Computed values

According to r2SCAN+rVV10, a (001)-oriented surface of GaAlSe3 in I41/amd, no. 141 has a surface energy per unit area of 0.14 J/m^2.
At the PBEsol level, the (11-1) surface of Lu8O11 in Cc shows a surface energy per unit area of 1.21 J/m^2.
At the r2SCAN level, a (010)-oriented surface of InCl in Cmcm, no. 63 shows a surface energy per unit area of 0.07 J/m^2.
At the r2SCAN level, a (001)-oriented surface of BaSc2Se4 in Pnma, no. 62 shows a surface energy per unit area of 0.65 J/m^2.
At the r2SCAN+rVV10 level, the (100) surface of CsRbC2O4 in Pmc21 shows a surface energy per unit area of 0.40 J/m^2.
At the r2SCAN level, a (10-13)-oriented surface of Mg2CdS3 in P-3m1, no. 164 shows a surface energy per unit area of 0.53 J/m^2.
According to r2SCAN, a (010)-oriented surface of Mg6V11TcO36 in Cm, no. 8 has a surface energy per unit area of 0.82 J/m^2.
According to r2SCAN, a (001)-oriented surface of ordered Zr3Ge0.5Si0.5 in Amm2, no. 38 has a surface energy per unit area of 1.63 J/m^2.
According to r2SCAN+rVV10, a (0001)-oriented surface of DyAl3C3 in R3m, no. 160 (remark: may be polar) has a surface energy per unit area of 1.83 J/m^2.
According to r2SCAN, a (001)-oriented surface of Ta2NbW6Os in P4/mmm, no. 123 has a surface energy per unit area of 3.19 J/m^2.
At the r2SCAN level, a (20-3)-oriented surface of MgAl3SnN5 in P21, no. 4 shows a surface energy per unit area of 2.01 J/m^2.
At the r2SCAN level, the (0001) surface of ErPt6Ga3 in R-3c shows a surface energy per unit area of 1.15 J/m^2.
According to r2SCAN, a (11-20)-oriented surface of ordered Cd0.5Zn0.5O in P3m1, no. 156 has a surface energy per unit area of 0.80 J/m^2.
At the r2SCAN+rVV10 level, a (11-28)-oriented surface of K2Au in P63/mmc, no. 194 shows a surface energy per unit area of 0.13 J/m^2.
According to r2SCAN, the (011) surface of Mg4Co7Ge in Amm2 has a surface energy per unit area of 1.47 J/m^2.
At the r2SCAN level, a (131)-oriented surface of Y2SnSb in Cmcm, no. 63 shows a surface energy per unit area of 0.87 J/m^2.